First-principles data

Task: estimate the PBEsol result for substitutional nitrogen on the oxygen site (NO) in quartz (silicon(IV) oxide) [#154] (with 5.56% nitrogen) (remark: doubtful).
Answer: largest atomic spin magnetic moment 0.536 μ_B

Task: estimate the PBE result for a two-dimensional crystal of CdCl2-type cobaltous chloride (1 ML).
Answer: largest atomic spin magnetic moment 2.457 μ_B